Computed values

Crystal  Case  Theory  Remark  Result
P in place of one Mo atom 0.6 Å below the Si-terminated Mo3Si(110) surface  P relaxes off the site  rev-vdW-DF2  -  h_P above the clean-surface top atomic plane 0.54 Å; Δr(P) relative to the lattice site 2.26 Å; shortest P–Si distance 2.34 Å; shortest P–Mo distance 2.54 Å; Bader effective charge of P -0.68 e; maximal displacement magnitude among host atoms 0.11 Å
pair of neutral Zn and Te atoms in vacuum  lowest-energy electronic solution found, vs. two non-interacting atoms  scalar-relativistic r2SCAN  not checked against measurements  interaction energy at a separation of 0.3 Å 9489.0 eV; interaction energy at a separation of 0.35 Å 6377.9 eV; interaction energy at a separation of 0.4 Å 4490.5 eV; interaction energy at a separation of 0.45 Å 3187.9 eV; interaction energy at a separation of 0.5 Å 2270.8 eV; interaction energy at a separation of 0.6 Å 1241.5 eV
pristine (100) surface of TiN  reaction HfCl4 → HfCl3* + Cl*, surface cell area 1.16 nm², p = 10 Pa  transition-state theory on optB88-vdW//r2SCAN+rVV10  r2SCAN+rVV10 missed its lab check on sticking probabilities; the product can fall back, so it assumes a further step that takes 1 s  log10 of the site-normalized net reaction rate in s⁻¹ at 150 °C, with competing channels neglected -15.5; log10 of the site-normalized net reaction rate in s⁻¹ at 250 °C, with competing channels neglected -12.2; log10 of the site-normalized net reaction rate in s⁻¹ at 350 °C, with competing channels neglected -10.0; log10 of the site-normalized net reaction rate in s⁻¹ at 450 °C, with competing channels neglected -8.5
fcc Cu(111) / ~10 Å melt-quenched Ti2ON / fcc Cu(111) junction  mean of 3 small samples, listed from the bottom up, close-packed rows parallel, the two leads aligned  r²SCAN  this method missed its lab check; a learned potential made the glass  rigid W_sep at the weakest rigid cut 2.43 J m⁻²; work of separation after relaxation at the weakest rigid cleavage plane 1.53 J m⁻²